Simulation summary

Calculations on Ni substituting for Si at the (111) twin boundary in MnP-type NiSi (one antisite atom per 1.14 nm²) with GGA-PBEsol (remark: not checked against measurements; the antisite atom relaxes over 1 Å off that site) yield a min E_seg vs. substitutional solute in bulk NiSi (E_seg < 0: segregation favored) of -1.10 eV.